Formula & Symmetry & Case & Functional & Result \\
\hline
L10 NiFe(101) surface & - & thickness t = 8.1 Å & PBE & density of states N(E) averaged over approximately EF ± 0.2 eV 0.844 states/eV per atom; spin polarisation near the Fermi level -63.35 %; max. atomic spin moment ms 2.862 μ_B \\
cubic ordered Zn0.25Cd0.75Se & No. 215 & - & r2SCAN+D3(BJ) & calculated E_gap 1.23 eV \\